First-principles data

According to r²SCAN, SmNiGe(101) [No. 62] (spin-paired calculation) has a work function of 2.77 eV.

According to PBE, CeTa3(221) [No. 221] has a work function of 3.38 eV.

At the r²SCAN level, the (211) surface of antifluorite Mg2Sn [Fm-3m] shows a work function of 4.07 eV.

According to r²SCAN, the (011) surface of B19 MoIr [Pmma] has a work function of 4.63 eV.